DFT results

Calculations on the rubidium hexabromotellurate (101) surface [I4/m] (thickness t = 6.2 Å) with r2SCAN yield an electron affinity χ of 3.80 eV.
With r2SCAN, we obtain for a (010) slab of lithium metaplumbate (ca. 14 Å thick) an electron affinity χ of 4.10 eV.
Calculations on the (100) surface of CdHg4SeTe4 [Imm2] (9.1 Å film) with HSE06 yield an electron affinity χ of 4.23 eV.
Calculations on a sheet of WMoS4 [Cmm2] (4 layers) with HSEsol yield an electron affinity χ of 4.13 eV.
Calculations on the ordered Hg0.5Zn0.5Se0.5Te0.5 (100) surface [Pmn21] (thickness t = 6.4 Å) with r2SCAN+SOC yield an electron affinity χ of 3.91 eV.
With PBEsol, we obtain for the (11-20) surface of BaTa2O6 [P-31m] (5.3 Å film) an electron affinity χ of 2.09 eV.
Calculations on the (11-20) surface of Na2Li2CaBi2 [R-3m] (7.4 Å film) with PBEsol yield an electron affinity χ of 3.35 eV.
With LDA, we obtain for a free-standing 2D crystal of tin dioxide an electron affinity χ of 5.93 eV.
Calculations on the Br3 K1 Sr1 (110) surface [Cmcm] (thickness t = 12.6 Å) with r2SCAN yield an electron affinity χ of 2.09 eV.
Calculations on the K1 P1 Pb1 (11-20) surface [P63mc] (thickness t = 8.3 Å) with HSE06 yield an electron affinity χ of 2.44 eV.
Calculations on a (100) slab of Al1 As1 B2 P2 (thickness: approx. 9 Å, indexing: ordered cell) with HISS yield an electron affinity χ of 5.01 eV.
Calculations on the ordered In0.25Al0.75As0.75Sb0.25 (11-20) surface [P3m1] (thickness t = 4.2 Å) with r2SCAN yield an electron affinity χ of 3.61 eV.
With PBEsol, we obtain for the Pb3 S2 Se2 Sn1 (110) surface [P4/mmm] (thickness t = 8.9 Å) an electron affinity χ of 3.75 eV.
With HSE06, we obtain for the Ba2 Hf1 O1 S3 (010) surface [Immm] (thickness t = 12.4 Å) an electron affinity χ of 2.42 eV.
Calculations on the Be1 Cd1 S1 Se1 (11-20) surface [P3m1] (thickness t = 13.3 Å) with HSE06 yield an electron affinity χ of 3.24 eV.
With PBEsol, we obtain for a neutral vacancy on the Se sublattice (V_{Se}) (site 3 of 6) in a sheet of ordered InSe0.75S0.25 (32 atoms/cell) (remark: doubtful) an electron affinity χ of 4.82 eV.
Calculations on the ordered Cd0.6Zn0.4S0.6Te0.4 (010) surface [Cm] (thickness t = 4.2 Å) with vdW-DF2 yield an electron affinity χ of 4.02 eV.
Calculations on the (11-20) surface of CsRbZn2P2 [P-3m1] (10.2 Å film) with HLE16 yield an electron affinity χ of 1.99 eV.
Calculations on a free-standing 2D crystal of Ga1 Hg1 I1 Te1 with HSE06 (remark: doubtful) yield an electron affinity χ of 3.61 eV.
With r2SCAN+SOC, we obtain for the (010) surface of ScBiS2 [C2/c] (5.5 Å film) an electron affinity χ of 4.15 eV.
With LDA, we obtain for a free-standing 2D crystal of Hf3 S3 Se2 Te1 [R3] (2 ML) (remark: doubtful) an electron affinity χ of 5.28 eV.
Calculations on the Ba1 Cd1 O1 Po1 (11-20) surface [P63mc] (thickness t = 4.5 Å) with r2SCAN+D4 yield an electron affinity χ of 2.30 eV.
Calculations on a (001) film of CdHfF6 (about 8 Å thick, with H for the outermost F) with optPBE-vdW yield an electron affinity χ of 4.70 eV.
With r2SCAN+D4, we obtain for the (11-20) surface of CsBiSTe [R3m] (13.0 Å film) an electron affinity χ of 2.25 eV.